DFT results

| Compound | Space group | Theory | Result |
|---|---|---|---|
| Ag2Co2SnSe5 | C2 | r²SCAN | volume 24.7 Å³ per atom |
| AgNa2SbI6 | R3 | HSE06 under pressure (with r2SCAN's cells and pressures) | HSE06 gap's slope with the logarithm of the volume -0.69 eV |